Calculated properties

r2SCAN meta-GGA gives Sn₆Pd₄Ca in No. 121 a mean net atomic charge of Ca from Bader analysis of 1.42 e, a mean net atomic charge of Pd from Bader analysis of -0.75 e and a mean net atomic charge of Sn from Bader analysis of 0.27 e.
r2SCAN meta-GGA predicts that RuYAsO in No. 129 has a mean net atomic charge of Y from Bader analysis of 2.14 e, a mean net atomic charge of Ru from Bader analysis of -0.24 e, a mean net atomic charge of As from Bader analysis of -0.47 e and a mean net atomic charge of O from Bader analysis of -1.43 e.
r2SCAN meta-GGA gives Zn₄CuNiLa₂ in No. 38 a mean net atomic charge of La from Bader analysis of 1.32 e, a mean net atomic charge of Ni from Bader analysis of -0.71 e, a mean net atomic charge of Cu from Bader analysis of -0.64 e and a mean net atomic charge of Zn from Bader analysis of -0.32 e.
r2SCAN meta-GGA predicts that HfZr4N6 in Cmcm has a mean net atomic charge of Hf from Bader analysis of 2.38 e, a mean net atomic charge of Zr from Bader analysis of 2.18 e and a mean net atomic charge of N from Bader analysis of -1.85 e.
r2SCAN meta-GGA predicts that ordered BaIn₂Sn₁.₅Ge₀.₅ in No. 115 has a mean net atomic charge of Ba from Bader analysis of 1.32 e, a mean net atomic charge of In from Bader analysis of -0.04 e, a mean net atomic charge of Sn from Bader analysis of -0.58 e and a mean net atomic charge of Ge from Bader analysis of -0.73 e.
r2SCAN meta-GGA gives GaAg₃Sc₄ in No. 123 a mean net atomic charge of Sc from Bader analysis of 1.51 e, a mean net atomic charge of Ag from Bader analysis of -1.52 e and a mean net atomic charge of Ga from Bader analysis of -1.49 e.
r2SCAN meta-GGA predicts that FeScSi in No. 62 has a mean net atomic charge of Sc from Bader analysis of 1.52 e, a mean net atomic charge of Fe from Bader analysis of -0.23 e and a mean net atomic charge of Si from Bader analysis of -1.29 e.
r2SCAN meta-GGA predicts that Ga₃Cu₃Pd in No. 176 has a mean net atomic charge of Pd from Bader analysis of -0.67 e, a mean net atomic charge of Cu from Bader analysis of -0.05 e and a mean net atomic charge of Ga from Bader analysis of 0.28 e.
r2SCAN meta-GGA predicts that Ru in Fm-3m has a mean net atomic charge of Ru from Bader analysis of 0.00 e.
r2SCAN meta-GGA predicts that IrTcHf₂ in No. 225 has a mean net atomic charge of Hf from Bader analysis of 1.63 e, a mean net atomic charge of Tc from Bader analysis of -1.07 e and a mean net atomic charge of Ir from Bader analysis of -2.19 e.
r²SCAN+U+rVV10 gives MnCdH₂Cl₈ in No. 12 a mean net atomic charge of Cd from Bader analysis of 1.23 e, a mean net atomic charge of Mn from Bader analysis of 1.66 e, a mean net atomic charge of H from Bader analysis of 0.40 e and a mean net atomic charge of Cl from Bader analysis of -0.46 e.
r²SCAN+rVV10 gives BiPb₂Tl₃Se₆ in No. 12 a mean net atomic charge of Tl from Bader analysis of 0.60 e, a mean net atomic charge of Pb from Bader analysis of 0.93 e, a mean net atomic charge of Bi from Bader analysis of 1.11 e and a mean net atomic charge of Se from Bader analysis of -0.79 e.
r2SCAN meta-GGA predicts that RuMgEuH₆ in No. 216 has a mean net atomic charge of Eu from Bader analysis of 1.44 e, a mean net atomic charge of Mg from Bader analysis of 1.69 e, a mean net atomic charge of Ru from Bader analysis of -0.14 e and a mean net atomic charge of H from Bader analysis of -0.50 e.
r2SCAN meta-GGA gives SnAgYSr in No. 216 a mean net atomic charge of Sr from Bader analysis of 1.29 e, a mean net atomic charge of Y from Bader analysis of 1.56 e, a mean net atomic charge of Ag from Bader analysis of -1.09 e and a mean net atomic charge of Sn from Bader analysis of -1.77 e.
r²SCAN+U+rVV10 predicts that CrNaCl₄ in No. 15 has a mean net atomic charge of Na from Bader analysis of 0.88 e, a mean net atomic charge of Cr from Bader analysis of 1.67 e and a mean net atomic charge of Cl from Bader analysis of -0.64 e.
r²SCAN+rVV10 gives Zn3Ga2Te6 in C2 a mean net atomic charge of Zn from Bader analysis of 0.57 e, a mean net atomic charge of Ga from Bader analysis of 0.70 e and a mean net atomic charge of Te from Bader analysis of -0.52 e.
r2SCAN meta-GGA gives AgInCr4S8 in F-43m a mean net atomic charge of Ag from Bader analysis of 0.46 e, a mean net atomic charge of In from Bader analysis of 1.37 e, a mean net atomic charge of Cr from Bader analysis of 1.42 e and a mean net atomic charge of S from Bader analysis of -0.94 e.
r2SCAN meta-GGA gives PtCa₅ in No. 62 a mean net atomic charge of Pt from Bader analysis of -3.59 e.
r2SCAN meta-GGA gives K₂ReF₈ (potassium octafluororhenate(VI)) in No. 62 a mean net atomic charge of K from Bader analysis of 0.92 e, a mean net atomic charge of Re from Bader analysis of 3.24 e and a mean net atomic charge of F from Bader analysis of -0.64 e.
r2SCAN meta-GGA predicts that RhCeAs in No. 62 has a mean net atomic charge of Ce from Bader analysis of 1.56 e, a mean net atomic charge of Rh from Bader analysis of -0.73 e and a mean net atomic charge of As from Bader analysis of -0.83 e.
r2SCAN meta-GGA gives ZrNbRh6 in P63/mmc a mean net atomic charge of Zr from Bader analysis of 1.75 e, a mean net atomic charge of Nb from Bader analysis of 1.47 e and a mean net atomic charge of Rh from Bader analysis of -0.54 e.
r2SCAN meta-GGA predicts that BaZrAs₂O₈ in No. 147 has a mean net atomic charge of Ba from Bader analysis of 1.70 e, a mean net atomic charge of Zr from Bader analysis of 2.78 e, a mean net atomic charge of As from Bader analysis of 2.86 e and a mean net atomic charge of O from Bader analysis of -1.28 e.
r2SCAN meta-GGA predicts that ScZr3Sn in P-1 has a mean net atomic charge of Sc from Bader analysis of 1.11 e, a mean net atomic charge of Zr from Bader analysis of 0.19 e and a mean net atomic charge of Sn from Bader analysis of -1.68 e.
r²SCAN+rVV10 gives C₁₂H₁₂Br₃N₂Sb in No. 2 a mean net atomic charge of N from Bader analysis of -1.37 e, a mean net atomic charge of H from Bader analysis of 0.07 e, a mean net atomic charge of C from Bader analysis of 0.17 e, a mean net atomic charge of Sb from Bader analysis of 1.54 e and a mean net atomic charge of Br from Bader analysis of -0.57 e.